Simulation summary

crystal	symmetry	case	theory	remark	result
fluorinated (111)-oriented bixbyite Y₂O₃ surface with 3.1 μ-F per nm²	-	surface O atom (bonded to H and 3 Y; 0.6 Å below the adsorbate-free surface's top heavy atom) beside reacted acetylacetone (enol) (split into C5H7O2 (on Y) and H (on O)), surface coverage 0.52 nm⁻²	r2SCAN on r2SCAN+rVV10 geometries	other products may be lower	ground-state q_Bader(O) -1.42 e; Bader charge on core-ionised O, counting the hole's positive charge -0.91 e
(0001)-oriented α-Al₂O₃ with its surface hydroxylated to 15.3 bridging OH per nm²	-	N atom (in C2H7NSi; bonded to 2 C and Si; accepting an H bond from O) of the adsorbed product of the step O-H* + O-SiH(NMe2)2* → (O)2SiH(NMe2)* + HNMe2 (earlier: SiH(NMe2)3 binds at O-H and loses NMe2 as HNMe2), surface coverage 0.73 nm⁻²	r2SCAN on r2SCAN+rVV10 geometries	the product may have lower forms	ground-state q_Bader(N) -1.47 e; Bader charge on core-ionised N, counting the hole's positive charge -1.31 e; adsorbate Bader electron gain in the core-hole state (overstates charge transfer) 0.17
4H-carborundum	-	B_C–Be_Si pair, 4H polytype, charge -2, spin 1/2, on the hexagonal site of Si and the quasi-cubic site of C, about Cs symmetry, nucleus: C with 3 Si at 1.84 Å and 1 Be at 1.85 Å, 3.13 Å from the atom with the most spin	DD-PBE0 on HSE06 geometries	-	isotropic ¹³C hyperfine coupling constant 11.2 MHz; ¹³C anisotropic hyperfine parameter b (A∥ = a + 2b) 2.92 MHz; atomic spin population (Voronoi partitioning) 0.027 electrons
fcc Al Σ3(112)[11̄0] symmetrical tilt grain boundary with F solute	-	substitutional at the most compressed Al site, one solute per 0.78 nm²	r2SCAN	this method missed its lab check; the solute relaxes over 1 Å off that site	segregation energy from its most stable form, off the lattice sites beside an empty Al site, in bulk Al (negative if bound) -0.30 eV
diffusion of the pair of substitutional Ti and a vacancy on Si sites along the Σ11 (113)[1-10] symmetric tilt grain boundary in fluorite NiSi2	-	-	RPBE	not checked against measurements	segregation energy relative to the same defect in bulk NiSi₂ (negative = favourable) -1.56 eV
amorphous oxide with a metal composition of In:Ga:Zn = 3:2:1	-	O atom (bonded to 2 In and 1 Ga; 3.29 Å from the defect) at interstitial H (charge -1; as a hydroxyl; nearest metals In at 2.6 Å, Zn at 2.6 Å, In at 2.7 Å, Ga at 2.8 Å and Ga at 3.0 Å)	LAK on r2SCAN geometries	such values missed their lab check; a learned potential made the glass; it may ionize in a larger cell; metals trap two of the electrons, and in HSE06 such forms are almost never as stable as charge +1	¹⁷O quadrupole coupling constant (C_Q) 4.41 MHz
a free-standing (011) film of 8 cation layers cut from polar orthorhombic (Pca21) Hf0.5Zr0.5O2	-	polar axis c, Hf and Zr in alternate planes, with 1 × (O replaced by NH) on each face per 37 Å² cell	r2SCAN+rVV10	not checked against measurements; it may have no barrier to the lower form; only metastable	ratio of mid-film to bulk polar displacement along the bulk polar direction 51 %; magnitude of the in-plane cation off-centering relative to the anions at the slab center 0.149 angstrom; u_cation − u_anion at the slab center, projected on the normal pointing to the positive face 0.061 angstrom
IrF₆ + Si → IrF₅ + SiF reaction with all species adsorbed on Ir(100)	-	-	r2SCAN+rVV10//rev-vdW-DF2	the same calculation in rev-vdW-DF2 missed its lab check; the path may rise further; only an estimate, as no saddle converged	ETS − EIS, with the reactants adsorbed separately as the initial state 0.12 eV
Ru(chd)(CO)3 adsorbed on Al-terminated RuAl(100) precovered with 16.1 H per nm²	-	1.61 nm² cell, chd: 1,3-cyclohexadiene	r2SCAN+rVV10//rev-vdW-DF2	the same calculation in rev-vdW-DF2 missed its lab check on clean surfaces	ΔE_ads (negative for stable adsorption) -2.13 eV; change in adsorbate binding energy from the clean surface (positive = weakened, negative = strengthened) -0.96 eV
adsorbed CH₃CCCCH₂ on RhAl(110) (mixed Al/Rh termination, AlCl precoverage 4.9 nm⁻²)	-	surface cell area 1.01 nm²	optB88-vdW//rev-vdW-DF2	the same calculation in rev-vdW-DF2 missed its lab check on clean surfaces; an adsorbed state may be short-lived	formation energy relative to CH₄(g) and H₂(g) 6.78 eV; change in adsorbate binding energy from the clean surface (positive = weakened, negative = strengthened) 0.92 eV
elemental tantalum (Ta)	No. 136	Cᵢ diffusion, highest-D direction, near-isotropic, exposed to CH₄ and H₂ each at 1 bar, Henrian behavior and no compound precipitation assumed	r2SCAN+rVV10 + harmonic transition-state theory on rescaled r2SCAN geometries and vibrations	the same calculation in r2SCAN missed its lab check on diffusivities; beyond the dilute limit, so only a formal value	log₁₀ of the permeability Φ (atoms m⁻¹ s⁻¹) at 100 °C 14.0; log₁₀ of the permeability Φ (atoms m⁻¹ s⁻¹) at 400 °C 20.2; log₁₀ of the permeability Φ (atoms m⁻¹ s⁻¹) at 800 °C 23.2
amorphous InGaZnO4 (cooled at 3 K/ps)	-	O atom (bonded to 2 In and 1 Ga; 3.84 Å from the defect) at interstitial H (charge -1; as a hydroxyl; nearest metals Zn at 2.5 Å, In at 2.6 Å, In at 2.7 Å, In at 2.7 Å and In at 2.7 Å)	LAK on r2SCAN geometries	such values missed their lab check; a learned potential made the glass; metals trap two of the electrons, and in HSE06 such forms are almost never as stable as charge +1; includes a lasting rearrangement of the glass	¹⁷O quadrupole coupling constant (C_Q) 4.98 MHz
cubic gallium monophosphide	-	Sb_Ga defect, M_tot = 0 μ_B at q = 0, M_tot = 1 μ_B at q = -1	HSE06	such values missed their lab check	relaxation energy in charge state 0, from the equilibrium geometry of charge state -1 0.27 eV; dimensionless Huang–Rhys coupling constant S for the defect relaxing in charge state 0 from its charge -1 geometry 18; effective phonon energy at charge 0, 0/-1 configuration coordinate 14 meV; effective phonon energy at charge -1, 0/-1 configuration coordinate 10 meV; free-to-bound emission linewidth at 0 K (hole capture in charge state -1) 0.11 eV
the transition state of the gas-phase protolysis SiF(OCH3)3 + CH3OH → Si(OCH3)4 + HF	-	singlet path	ωB97X-D3(BJ)	-	imaginary frequency ν‡ (absolute value) 464 cm^-1; Hirshfeld partial charge summed over the first reactant's atoms -0.21 e
amorphous Ga₂O₃	-	O atom (neighbours Ga at 1.82 Å (which has 4 O), Ga at 1.88 Å (5 O), Ga at 1.93 Å (4 O); 2.4 Å from the defect) at an O vacancy holding one H (charge -1; as H on metal; the missing O was bonded to 3 Ga; nearest metals Ga at 1.4 Å, Ga at 1.5 Å, Ga at 2.6 Å, Ga at 2.8 Å and Ga at 3.4 Å)	LAK ΔSCF on r2SCAN geometries	not checked against measurements; a learned potential made the glass; the structure isn't a minimum in HSE06; metals trap two of the electrons; without the cell's charged background, about 0.2 eV higher per unit of positive charge	O 1s core-level binding energy shift relative to the O average in the defect-free film -0.08 eV
a-In-Ta-O (In:Ta = 5:1) containing an H_i defect	-	mean across sites	r2SCAN	a learned potential made the glass; not checked against measurements; the RPA puts such levels lower in energy; single trapped electrons weren't searched, and may be lower in hybrids; some of its traps are shallow in r2SCAN, and may ionise in a larger cell	transition level (−/+) below Ec -0.69 eV; (+1/-1) charge transition level below the conduction band minimum, after any downhill hop in each charge state -0.74 eV